Within HSEsol, Al15Lu17O48 (P-1) is found to have a magnetization M of 0.00 μB/atom.

HfAu (P4/nmm) was studied in DFT (r2SCAN), where its volume per atom equals 19.3 Å³/atom.

Within DFT (r2SCAN), NaSc5Ir4Au2 (P4/mmm) is found to have a K_0 of 111 GPa.

Within DFT (r2SCAN), Ba24LaO25 (C2) is found to have a ΔH_f of -2.71 eV/atom.

Within r2SCAN+rVV10, Cs2HfNO3Sc (P21/m) is found to have a ΔH_f of -2.58 eV/atom.

Interstitial H in Zn4Sb2Te3 (P2221) was studied in r2SCAN+rVV10, against HSE06's band edges, where its E_C − E_D equals 1.19 eV, its acceptor charge transition level referenced to the VBM equals 0.51 eV, its energy separation between the deepest defect level and the nearest band edge equals 0.51 eV and its H⁺ interstitial formation energy at the valence band edge equals 1.12 eV.

PbS8Sr7 (P4/mmm) was studied in r2SCAN+rVV10, where its ΔH_f equals -2.26 eV/atom.

Sc2CI2 (P-3c1) was studied in r2SCAN+rVV10, where its ΔH_f equals -1.10 eV/atom.

Within r2SCAN+rVV10, Ca3GeO6 (Cmc21) is found to have a ΔH_f of -2.58 eV/atom.

Ti2AgC (P-3m1) was studied in DFT (r2SCAN), where its theoretical density equals 6.30 g/cm3, its energy above the convex hull of competing phases equals 31 meV atom⁻¹, its atomisation energy per atom equals 5.51 eV/atom and its density of states at the Fermi level equals 0.41 per eV per atom.

Bi2O14RuSbSe2 (P-31c) was studied in r2SCAN+rVV10, where its volume per atom equals 14.1 Å³/atom.

Within DFT (r2SCAN), ThMn12-type DyFe11Ti (Imm2) is found to have a K_0 of 139 GPa.